First-principles data

[PET-OMat-S (machine-learned potential)] TiMo₂Ru (F4̄3m), P = 9 GPa: lowest optical phonon at the zone centre (negative if imaginary) = 198.1 cm⁻¹